r²SCAN with spin–orbit coupling run on Cu2Li2S4Zr (C2/m) finished: magnitude of the valence-band spin splitting = 0.00 meV, spin-splitting parameter α of the valence band = 0.00 eV Å, SOC-induced conduction-band spin splitting = 0.00 meV, linear spin-splitting coefficient of the conduction band = 0.00 eV Å
r²SCAN with spin–orbit coupling run on B2O9P2Rb2 (P-1) finished: magnitude of the valence-band spin splitting = 0.00 meV, spin-splitting parameter α of the valence band = 0.00 eV Å, SOC-induced conduction-band spin splitting = 0.00 meV, linear spin-splitting coefficient of the conduction band = 0.00 eV Å
r²SCAN with spin–orbit coupling run on CsCaYCl6 (P312) finished: magnitude of the valence-band spin splitting = 15 meV, SOC-induced conduction-band spin splitting = 25 meV
r²SCAN with spin–orbit coupling run on NaS3SbZn (P21/m) finished: magnitude of the valence-band spin splitting = 0.00 meV, spin-splitting parameter α of the valence band = 0.00 eV Å, SOC-induced conduction-band spin splitting = 0.00 meV, linear spin-splitting coefficient of the conduction band = 0.00 eV Å